DFT results

| Formula | Space group | System | Functional | Remark | Result | experiment |
|---|---|---|---|---|---|---|
| Ba2Pt | R-3m | (11-20) surface, 13.5 Å film | DFT (LDA) | - | density of states within about 0.2 eV of the Fermi level 0.642 states/eV per atom | - |
| AuRh₂Y₂ (100) | P4/mbm | 10.7 Å thick | DFT-PBEsol | - | density of states within about 0.2 eV of the Fermi level 0.581 states/eV per atom | - |
| Sn₄Au₃ (100) | C2/m | 11.3 Å thick | DFT-HSE06 | - | density of states within about 0.2 eV of the Fermi level 0.331 states/eV per atom | - |
| SnAuPd₄ | C2/m | - | DFT-HSE06 | - | density of states within about 0.2 eV of the Fermi level 0.293 states/eV per atom | - |
| Zn₃Co₂Hf₃ (101̄0) | P6̄2m | 11.6 Å thick | DFT-r2SCAN | - | density of states within about 0.2 eV of the Fermi level 0.721 states/eV per atom | - |
| Sc3RhAl3Si2 | P-62m | - | DFT-HSE06 | - | density of states within about 0.2 eV of the Fermi level 0.249 states/eV per atom | - |
| AgAu₄Ni (101) | P4/mmm | 11.1 Å thick | DFT-PBEsol | - | density of states within about 0.2 eV of the Fermi level 0.683 states/eV per atom | - |
| Ti3AlO | Cmcm | (110) surface, 11.6 Å film | WC | - | density of states within about 0.2 eV of the Fermi level 0.849 states/eV per atom | - |
| MoTiV₂O₈ (001) | Immm | 9.8 Å thick | DFT-r2SCAN | - | density of states within about 0.2 eV of the Fermi level 0.259 states/eV per atom; largest spin moment on one atom 1.409 μB | - |
| ScTiSnN | P63mc | (11-20) surface, 7.9 Å film | DFT-r2SCAN | - | density of states within about 0.2 eV of the Fermi level 0.569 states/eV per atom | - |
| In₃Te₂ | R3̄m | - | DFT-r2SCAN | - | density of states within about 0.2 eV of the Fermi level 0.304 states/eV per atom | - |
| AlMn | P4/mmm | - | PBEsol+SOC | - | density of states within about 0.2 eV of the Fermi level 0.542 states/eV per atom; largest spin moment on one atom 2.260 μB; largest orbital moment on one atom, in size 0.029 μB | AlMn (τ, P4/mmm): ordered moment 1.94 μB (for Mn) |
| Rb (001) | I4/mmm | 16.0 Å thick | r2SCAN+SOC | doubtful | density of states within about 0.2 eV of the Fermi level 1.008 states/eV per atom | - |
| GaAg₆Au₅ | - | (001)-oriented film, approximately 12 Å in thickness, {110}-oriented with respect to the parent tetragonal axes | DFT-PBEsol | doubtful | density of states within about 0.2 eV of the Fermi level 0.351 states/eV per atom | - |
| Pb₃ZnCa₅ (112̄0) | P6₃/mcm | 9.4 Å thick | HSE03 | - | density of states within about 0.2 eV of the Fermi level 0.590 states/eV per atom | - |
| FeMnGe (010) | Pmmn | 5.7 Å thick | DFT-HSE06 | - | density of states within about 0.2 eV of the Fermi level 0.235 states/eV per atom; spin polarisation near the Fermi level 3.98 %; largest spin moment on one atom 4.313 μB | - |
| Pd₂Co | I4/mmm | - | DFT-PBEsol | - | density of states within about 0.2 eV of the Fermi level 0.949 states/eV per atom; mean Fermi velocity 3.820 10⁵ m/s; spin polarisation near the Fermi level -66.58 %; shear modulus (Hill average) 90.91 GPa; Young's modulus (Hill average) 238.1 GPa; elastic constant C11 357.7 GPa | - |
| NbO-type WN (110) | - | 6.7 Å thick | DFT-r2SCAN | - | density of states within about 0.2 eV of the Fermi level 0.513 states/eV per atom | - |
| In₂Ba₃Ge₄ | C2/m | - | DFT-r2SCAN | - | density of states within about 0.2 eV of the Fermi level 0.098 states/eV per atom | - |
| Ni₅Co (101) | P4/mmm | 4.8 Å thick | DFT-PBEsol | - | density of states within about 0.2 eV of the Fermi level 1.594 states/eV per atom; spin polarisation near the Fermi level -78.72 %; largest spin moment on one atom 1.882 μB | - |
| Cu₂NiTi | - | (001)-oriented film, approximately 10 Å in thickness, {001}-oriented in the parent tetragonal frame, aluminum in place of the outermost copper | DFT-PBEsol | - | density of states within about 0.2 eV of the Fermi level 0.468 states/eV per atom | - |
| Al₃PdRh₂Hf₃ (101̄0) | P6̄2m | 6.2 Å thick | DFT-PBEsol | - | density of states within about 0.2 eV of the Fermi level 1.007 states/eV per atom | - |
| Pd₃Eu | - | (111)-oriented film, ≈7 Å thick, Eu → La substitution at the outermost Eu sites | PBEsol+U | - | density of states within about 0.2 eV of the Fermi level 0.708 states/eV per atom; spin polarisation near the Fermi level 42.77 %; largest spin moment on one atom 6.626 μB | - |
| ordered InAs₀.₂₅Sb₀.₇₅ | C2/m | - | BEEF-vdW | - | density of states within about 0.2 eV of the Fermi level 0.604 states/eV per atom | - |